Ba-doped, O-deficient tetragonal HfO2 (P42/nmc) with Ba on 3.12% of cation sites and compensating vacancies on 1.56% of O sites, in-plane lattice fixed to the polar phase's (001) plane at +2% biaxial strain, most stable orientation of this phase, one Hf31BaO63 special quasirandom structure
functional: r²SCAN+rVV10
remark: the tetragonal cell is distorted, and is tetragonal only on average
mean Born dynamical charge of Ba: 2.82 e
mean Born dynamical charge of Hf: 5.19 e
mean Born dynamical charge of O: -2.60 e